{"formula": "Bi3InTe6", "sg": "R3m", "xc": "AMSET without the carriers' screening of phonons (r2SCAN's bands fitted to HSE06's, with spin-orbit coupling)", "share of polar phonons in the pure crystal's scattering of holes at 600 K [%]": 81, "ratio of the best axis's peak power factor with holes at 600 K by AMSET to the worst axis's at that doping": 2.0, "peak power factor with holes at 600 K by AMSET along the best axis [μW/(cm K²)]": 5.2, "conductivity with 10¹⁹ holes per cm³ at 600 K by AMSET [S/cm]": 126, "mobility with 10¹⁹ holes per cm³ at 600 K by AMSET [cm²/(V s)]": 48}
{"formula": "wolframite InTaO4", "sg": "P2/c", "xc": "AMSET without the carriers' screening of phonons (r2SCAN's bands fitted to HSE06's, with spin-orbit coupling)", "share of polar phonons in the pure crystal's scattering of holes at 600 K [%]": 97, "ratio of the best axis's peak power factor with holes at 600 K by AMSET to the worst axis's at that doping": 2.1, "peak power factor with holes at 600 K by AMSET along the best axis [μW/(cm K²)]": 5.9, "conductivity with 10¹⁹ holes per cm³ at 600 K by AMSET [S/cm]": 1, "mobility with 10¹⁹ holes per cm³ at 600 K by AMSET [cm²/(V s)]": 1}
{"formula": "orthorhombic Bi₂Se₂S", "sg": "#62", "xc": "AMSET without the carriers' screening of phonons (r2SCAN's bands fitted to HSE06's, with spin-orbit coupling)", "share of polar phonons in the pure crystal's scattering of holes at 600 K [%]": 96, "ratio of the best axis's peak power factor with holes at 600 K by AMSET to the worst axis's at that doping": 13.6, "peak power factor with holes at 600 K by AMSET along the best axis [μW/(cm K²)]": 4.8, "conductivity with 10¹⁹ holes per cm³ at 600 K by AMSET [S/cm]": 6, "mobility with 10¹⁹ holes per cm³ at 600 K by AMSET [cm²/(V s)]": 4}
{"formula": "tetragonal GaCuSr₂O₃S", "sg": "#129", "xc": "AMSET without the carriers' screening of phonons (r2SCAN's bands fitted to HSE06's, with spin-orbit coupling)", "share of polar phonons in the pure crystal's scattering of holes at 600 K [%]": 91, "ratio of the best axis's peak power factor with holes at 600 K by AMSET to the worst axis's at that doping": 1000, "peak power factor with holes at 600 K by AMSET along the best axis [μW/(cm K²)]": 4.6, "conductivity with 10¹⁹ holes per cm³ at 600 K by AMSET [S/cm]": 5, "mobility with 10¹⁹ holes per cm³ at 600 K by AMSET [cm²/(V s)]": 3}
{"formula": "SrCa(O2)2", "sg": "C2", "xc": "AMSET without the carriers' screening of phonons (r2SCAN's bands fitted to HSE06's, with spin-orbit coupling)", "share of polar phonons in the pure crystal's scattering of holes at 600 K [%]": 97, "ratio of the best axis's peak power factor with holes at 600 K by AMSET to the worst axis's at that doping": 2.6, "peak power factor with holes at 600 K by AMSET along the best axis [μW/(cm K²)]": 2.2, "conductivity with 10¹⁹ holes per cm³ at 600 K by AMSET [S/cm]": 1, "mobility with 10¹⁹ holes per cm³ at 600 K by AMSET [cm²/(V s)]": 1}
{"formula": "Ag2GeO3", "sg": "P212121", "xc": "AMSET without the carriers' screening of phonons (r2SCAN's bands fitted to HSE06's, with spin-orbit coupling)", "share of polar phonons in the pure crystal's scattering of holes at 600 K [%]": 85, "ratio of the best axis's peak power factor with holes at 600 K by AMSET to the worst axis's at that doping": 3.2, "peak power factor with holes at 600 K by AMSET along the best axis [μW/(cm K²)]": 1.8, "conductivity with 10¹⁹ holes per cm³ at 600 K by AMSET [S/cm]": 1, "mobility with 10¹⁹ holes per cm³ at 600 K by AMSET [cm²/(V s)]": 1}
{"formula": "tetragonal GaZn₂AgO₄", "sg": "#121", "xc": "AMSET without the carriers' screening of phonons (r2SCAN's bands fitted to HSE06's, with spin-orbit coupling)", "share of polar phonons in the pure crystal's scattering of holes at 600 K [%]": 85, "ratio of the best axis's peak power factor with holes at 600 K by AMSET to the worst axis's at that doping": 3.4, "peak power factor with holes at 600 K by AMSET along the best axis [μW/(cm K²)]": 4.2, "conductivity with 10¹⁹ holes per cm³ at 600 K by AMSET [S/cm]": 1, "mobility with 10¹⁹ holes per cm³ at 600 K by AMSET [cm²/(V s)]": 1}
{"formula": "orthorhombic TaBa₃As₃O", "sg": "#62", "xc": "AMSET without the carriers' screening of phonons (r2SCAN's bands fitted to HSE06's, with spin-orbit coupling)", "share of polar phonons in the pure crystal's scattering of holes at 600 K [%]": 97, "ratio of the best axis's peak power factor with holes at 600 K by AMSET to the worst axis's at that doping": 14.6, "peak power factor with holes at 600 K by AMSET along the best axis [μW/(cm K²)]": 3.1, "conductivity with 10¹⁹ holes per cm³ at 600 K by AMSET [S/cm]": 7, "mobility with 10¹⁹ holes per cm³ at 600 K by AMSET [cm²/(V s)]": 5}